First-principles data

We ran r2SCAN meta-GGA on the 237Np Mössbauer spectrum of TlMnNpS4 [P21/m] and found that its Np IS vs. NpAl2 is 7 mm/s.
We ran r2SCAN meta-GGA on TiCr2Ni9 [P4/mmm] and found that its modulus of elasticity in shear is 97.5 GPa, its E is 252 GPa, its Poisson ratio (ν) is 0.29, its mass per unit volume is 8.45 g cm⁻³, its hydrostatic bulk modulus is 201 GPa and its universal elastic anisotropy (AU) is 1.2.
When Ga2Cu2Ca [P4/nmm] is calculated with r2SCAN meta-GGA, the occupation n_3d per Cu atom is 9.7, the centroid of the occupied Cu 3d PDOS (EF = 0) is -3.34 eV, the occupation n_4s per Ga atom is 1.4, the centroid of the occupied Ga 4s PDOS (EF = 0) is -6.34 eV, the occupation n_4p per Ga atom is 2.7 and the centroid of the occupied Ga 4p PDOS (EF = 0) is -2.62 eV.
When MnTl2LiBr5 [Cmc21] is calculated with r2SCAN+U+rVV10, the hull distance is 22 meV/atom, the mass per unit volume is 5.54 g cm⁻³ and the formation enthalpy with spin-orbit coupling is -1.179 eV atom⁻¹.